Compound & Symmetry & Theory & Remark & Result \\
\hline
silver tin bromide (Ag$_2$SnBr$_6$) & Cm & r²SCAN+rVV10 with independent particles and r²SCAN+rVV10's gap, where absorption reaches 1 per μm & by direct transitions alone, 0.37 eV above the indirect gap & absorption onset (α = 1 μm⁻¹) 1.33 eV \\
Ba$_2$Mg$_3$SiAs$_2$ & P6$_3$/mmc & r²SCAN+rVV10 with independent particles and HSE06's gap, where absorption reaches 1 per μm & by direct transitions alone, 0.61 eV above the indirect gap & absorption onset (α = 1 μm⁻¹) 1.24 eV \\
lithium niobite (LiNbO$_2$) & - & an independent-particle absorption spectrum (r²SCAN, shifted to HSE06's gap) & - & absorption onset (α = 1 μm⁻¹) 2.39 eV; high-frequency dielectric constant ε$_∞$ in the independent-particle approximation 7.79; zero-frequency birefringence at the independent-particle level 0.956; long-wavelength refractive index (IPA) 2.79; calculated energy of the absorption threshold above the fundamental gap 0.00 eV \\
Ca$_2$NBr & R$\bar{3}$m & r²SCAN with independent particles and HSE06's gap, where absorption reaches 1 per μm & - & absorption onset (α = 1 μm⁻¹) 3.57 eV \\
Cs$_2$S$_2$O$_7$ & C2 & an independent-particle absorption spectrum (r²SCAN, shifted to HSE06's gap) & - & absorption onset (α = 1 μm⁻¹) 8.11 eV; high-frequency dielectric constant ε$_∞$ in the independent-particle approximation 2.28; Abbe number (ν$_d$) 74.7; difference in optical absorption threshold between polarizations 0.30 eV; calculated energy of the absorption threshold above the fundamental gap 1.23 eV \\
rubidium mercury tin fluoride (Rb$_4$Hg$_3$Sn$_3$F$_{18}$) & P$\bar{3}$ & r²SCAN+rVV10 with independent particles and HSE06's gap, where absorption reaches 1 per μm & by direct transitions alone, 0.12 eV above the indirect gap & absorption onset (α = 1 μm⁻¹) 3.23 eV \\
SbTeI & C2/m & r²SCAN+rVV10 with independent particles and HSE06's gap, where absorption reaches 1 per μm & by direct transitions alone, 0.47 eV above the indirect gap & absorption onset (α = 1 μm⁻¹) 1.67 eV \\
Y4CdBr12 & C2/m & r²SCAN+rVV10 with independent particles and HSE06's gap, where absorption reaches 1 per μm & by direct transitions alone, 0.50 eV above the indirect gap & absorption onset (α = 1 μm⁻¹) 1.43 eV \\